HfWO5 (#6) by PET-OMat-S (machine-learned potential) -> shear modulus (VRH average) 81.59 GPa, Young's modulus (Voigt–Reuss–Hill average) 207.3 GPa, ν_VRH 0.270, longitudinal wave velocity of the polycrystalline aggregate 5.724 km s⁻¹, transverse wave speed cT in a polycrystalline solid 3.212 km s⁻¹, Debye temperature derived from elastic moduli 449.5 K
Au3Mg4 (#139) by PET-OMat-S (machine-learned potential) -> shear modulus (VRH average) 22.06 GPa, Young's modulus (Voigt–Reuss–Hill average) 59.27 GPa, C11 73.50 GPa, C12 62.49 GPa, C13 48.26 GPa, C33 105.2 GPa
SrCo2NiF8 (#10) by PBEsol (remark: not the ground state) -> shear modulus (VRH average) 26.97 GPa, Young's modulus (Voigt–Reuss–Hill average) 71.34 GPa, maximum site-projected spin moment 2.635 μB, ν_VRH 0.322, longitudinal wave velocity of the polycrystalline aggregate 4.800 km s⁻¹, transverse wave speed cT in a polycrystalline solid 2.458 km s⁻¹
Pb3ZnSSe3 (#8) by PBEsol -> shear modulus (VRH average) 14.24 GPa, Young's modulus (Voigt–Reuss–Hill average) 37.07 GPa, ν_VRH 0.302, longitudinal wave velocity of the polycrystalline aggregate 2.611 km s⁻¹, transverse wave speed cT in a polycrystalline solid 1.391 km s⁻¹
In3Ga2Sb5 (#119) by PBEsol -> shear modulus (VRH average) 23.41 GPa, Young's modulus (Voigt–Reuss–Hill average) 59.99 GPa, C11 80.09 GPa, C12 21.71 GPa, C13 35.04 GPa, C33 67.62 GPa
SrAg4 (I4/mmm) by PET-MAD-S 1.6 (machine-learned potential) -> shear modulus (VRH average) 14.19 GPa, Young's modulus (Voigt–Reuss–Hill average) 39.25 GPa, C11 60.30 GPa, C12 46.55 GPa, C13 55.07 GPa, C33 90.92 GPa
RuCoAg2Al6 (#156) by SevenNet-0 (machine-learned potential) -> shear modulus (VRH average) 34.35 GPa, Young's modulus (Voigt–Reuss–Hill average) 94.28 GPa, C11 174.0 GPa, C12 111.5 GPa, C13 87.67 GPa, C33 186.3 GPa
YRh2Al2 (#139) by MACE-MPA-0 (machine-learned potential) -> shear modulus (VRH average) 24.68 GPa, Young's modulus (Voigt–Reuss–Hill average) 68.99 GPa, C11 147.7 GPa, C12 81.78 GPa, C13 105.7 GPa, C33 133.5 GPa
KBaAs (#189) by PET-OMat-S (machine-learned potential) -> shear modulus (VRH average) 12.35 GPa, Young's modulus (Voigt–Reuss–Hill average) 31.65 GPa, C11 38.52 GPa, C12 19.79 GPa, C13 13.09 GPa, C33 47.79 GPa
AgAu5In2 (#25) by MACE-MPA-0 (machine-learned potential) -> shear modulus (VRH average) 15.02 GPa, Young's modulus (Voigt–Reuss–Hill average) 42.88 GPa, ν_VRH 0.427, longitudinal wave velocity of the polycrystalline aggregate 2.852 km s⁻¹, transverse wave speed cT in a polycrystalline solid 1.019 km s⁻¹, Debye temperature derived from elastic moduli 129.2 K
Sr3As2 (#167) by r²SCAN -> shear modulus (VRH average) 14.75 GPa, Young's modulus (Voigt–Reuss–Hill average) 38.63 GPa, ΔE relative to P-3m1 16.48 meV/atom, ν_VRH 0.309, longitudinal wave velocity of the polycrystalline aggregate 3.815 km s⁻¹
SrCuZnAs2 (#22), ordered, space group F222 by PET-OMAD-S (machine-learned potential) -> shear modulus (VRH average) 23.34 GPa, Young's modulus (Voigt–Reuss–Hill average) 62.19 GPa, Γ-point frequency of the computational cell's topmost phonon branch 208.2 cm⁻¹, energy difference ΔE with respect to the I-4m2 ordered configuration 0.159 meV/atom, ν_VRH 0.332, longitudinal wave velocity of the polycrystalline aggregate 3.880 km s⁻¹